DFT results

RPBE//rev-vdW-DF2 predicts that the decomposition of surface-bound CHNH2 to surface-bound CHNH and hydrogen adatom on Ru(10-15) (remark: not checked against measurements) has a reaction energy with each species adsorbed separately of -0.40 eV.